Calculated properties

Within HSE06, interstitial H near the interface of SiO2 on Si(110) (4.4 Å into the amorphous SiO2 from interface 1, bonded to 1 O at charge +1, bonded to 1 Si at charge -1) (remark: one site in one model; one charge is only metastable; its depth differs with its charge; this method missed its lab check) is found to have an ε(+1/0) − E_VBM, Si of 1.60 eV, an Ec − E(+1/0), Si of -0.47 eV, an E(+1/0) − EV, with EV of amorphous SiO2 of 5.14 eV and a separation between the amorphous SiO2 conduction-band edge and the +1/0 trap level, EC − Et of 2.34 eV.
an interstitial H atom near the interface of a Si3N4 layer on Si(111) (2.4 Å into the Si from interface 2, bonded to 1 Si at charge +1, bonded to 1 Si at charge -1) was studied in HISS (remark: one site in one model; a metastable level in HSE06; the same calculation in HSE06 missed its lab check), where its ε(0/-1) − E_VBM, Si equals 1.37 eV.